First-principles data

r2SCAN run on AgAlCd2S4 [I-42m, tetragonal] finished: ΔHf = -0.88 eV/atom
r2SCAN+rVV10 run on AuNi3O [Pm-3m, cubic], neutral V_Au, 35-atom supercell finished: density of states N(E) averaged over approximately EF ± 0.4 eV = 1.266 states/eV per atom
MVS run on Au3Lu, (100) surface slab, thickness ≈ 7 Å (remark: doubtful) finished: density of states N(E) averaged over approximately EF ± 0.2 eV = 0.374 states/eV per atom
rev-vdW-DF2 run on Te3W [P21/m, monoclinic] finished: computed bandgap = 0.00 eV
PET-OMat-S (machine-learned potential) run on Ni3PdPt [C2/m, monoclinic], Au_Pd, on 1 of 6 sublattice sites finished: substitutional energy = 0.21 eV
HSE12 run on PtSSe [C2/m, monoclinic], ultrathin sheet, 3-layer-thick film finished: IP = 5.88 eV
r2SCAN run on ZrTiSe4 [C2/m], neutral Ti-on-Zr antisite, 36-atom cell, from the pure elements (remark: doubtful: it includes the strain energy of another functional's geometry) finished: formation energy = 0.73 eV
HISS run on PtRu2Ti3 [P4/mmm, tetragonal], (101) facet, 5.9-Å-thick slab finished: density of states N(E) averaged over approximately EF ± 0.2 eV = 0.251 states/eV per atom